DFT results

Within MACE-MPA-0+D3(BJ) (machine-learned potential), HfOI₂ (No. 8) is found to have a highest zone-centre vibration of the computed cell of 437.6 cm⁻¹.
IrNiSn₄ (No. 123) was studied in r2SCAN, where its resistivity from phonons at 300 K (in the basal plane) equals 11.29 μΩ cm, its resistivity from phonons at 300 K (along c) equals 14.54 μΩ cm, its electron-phonon coupling constant λ equals 0.260 and its electrons' mean free path at 300 K equals 15.41 nm.
Within LDA, CaScZn₄ (No. 47) (+2% (001) biaxial strain) is found to have a density of states within about 0.2 eV of the Fermi level of 0.604 states/eV per atom, an energy relative to the unstrained cell of 5.793 meV/atom and a mean in-plane stress, positive in tension of 2.646 GPa.
Within r2SCAN, CaCdO₂ (No. 166) (remark: doubtful) is found to have a mean lattice thermal conductivity at 300 K of 9.056 W/(m K), a lattice thermal conductivity along the c axis at 300 K of 7.169 W/(m K) and a mean lattice thermal conductivity at 300 K with a single isotope of each element of 9.234 W/(m K).
ReMn₂Ga (No. 225) was studied in r2SCAN (remark: doubtful: the cells may be in different spin or electronic states, so their differences needn't come from the stated change), where its lowest optical phonon at the zone centre (negative if imaginary) equals 122.1 cm⁻¹.
PdAlTe₄ (No. 12) (-2.4% (001) biaxial strain) was studied in optB88-vdW, where its volume equals 26.1 Å³/atom.
Within PBEsol+U, BaV₂O₆ (No. 12) is found to have a computed smallest direct gap of 3.184 eV.
NiZnAs (No. 216) was studied in HSE06, where its computed band gap equals 0.00 eV.
Cu₂Al (No. 36) was studied in LDA, where its density of states within about 0.2 eV of the Fermi level equals 0.285 states/eV per atom.
Sc₃Cu₂Sn₃ (No. 189) was studied in PBEsol, where its volume equals 19.4 Å³/atom.
Y₂Sc₂Ge₂N (No. 139) was studied in PBEsol, where its density of states within about 0.2 eV of the Fermi level equals 0.798 states/eV per atom, its shear modulus (Hill average) equals 66.67 GPa, its Young's modulus (Hill average) equals 163.9 GPa, its elastic constant C11 equals 216.4 GPa, its elastic constant C12 equals 53.29 GPa and its elastic constant C13 equals 44.25 GPa.
Within PBEsol, Ba₂SH₂ (No. 139) is found to have an elastic constant C13 of 22.96 GPa, an elastic constant C33 of 77.90 GPa, an elastic constant C44 of 12.52 GPa, a Poisson's ratio (Hill average) of 0.307, a longitudinal speed of sound in a polycrystal of 3.739 km/s and a transverse speed of sound in a polycrystal of 1.973 km/s.
Within WC, Tl₂LiYI₆ (No. 225) (remark: doubtful) is found to have an electron effective mass of 0.38 m_e.
Within HSE06, SrScF5 (P-1) is found to have a computed smallest direct gap of 7.868 eV.
Within HSE06, VTiSiC₃ (No. 156) (pressurized to 1.5 GPa) is found to have a computed band gap of 0.00 eV.
Within LDA, Al2In3N5 (Imm2) is found to have a volume of 12.9 Å³/atom.